First-principles data

1. MnCo4Ga5 (P4/mmm), (110) surface, 5.9 Å film: r²SCAN (remark: doubtful: the cell isn't fully relaxed) magnetic moment per atom 0.67 μB/atom
2. CuPt-ordered In2PAs (R3m), Mg substituting for In (next to 3 As and 1 P), 1 in 14: r²SCAN cell parameter a 4.225 angstrom, lattice parameter c 20.90 angstrom, average distance from the dopant site to its 4 nearest neighbors 2.563 angstrom, volume change per atom -0.573 %
3. PtAg₅ (P6̄2m), (101̄0) face, 4.3 Å thick film: HSE (remark: doubtful: it includes the strain energy of another functional's geometry) surface formation energy 0.90 J/m^2
4. Fe₃CoPt₄ (P4/mmm): HISS average DOS within approximately ±0.2 eV of the Fermi level 0.363 states/eV per atom, spin polarization near EF -41.50 %, maximum local spin moment 3.475 μ_B
5. LaH₂Cl (R3̄m), freestanding sheet, thickness 1 layer: rVV10 electron affinity χ 4.12 eV
6. Rb₄K₂AsBi (P3m1): HSE ΔEf -0.34 eV/atom
7. CaMgSbI (R3̄m): rMS-RPBEl (remark: doubtful: it includes the strain energy of another functional's geometry) ΔEf -1.06 eV/atom
8. SrAlNbO₅ (C2/c), Sn_Al center, 1 of 4 replaced: HLE17 M_tot per cell 1.002 μ_B, maximum local spin moment 0.198 μ_B
9. Ge₂Bi₂Se₅ (P3̄m1): r²SCAN+rVV10 cell parameter a 4.062 angstrom, lattice parameter c 16.33 angstrom, density ρ 6.819 g/cm³, mean nearest-neighbor separation 2.827 angstrom, mean spacing of neighbouring layers 16.33 angstrom
10. Cd₆STe₅ (P3m1), Ag_Cd center (site 4 of 6), 1 of 18 replaced: GGA-PBEsol (remark: doubtful) M_tot per cell 0.476 μ_B, maximum local spin moment 0.048 μ_B
11. In₃Sn (Pm3̄m), neutral Sn_In center, 32-atom host supercell, In-rich regime: GGA-PBEsol (remark: doubtful) E_f -0.16 eV
12. Ti6CO2 (P-31m), neutral C interstitial, 27-atom cell: GGA-PBEsol average DOS within approximately ±0.4 eV of the Fermi level 0.734 states/eV per atom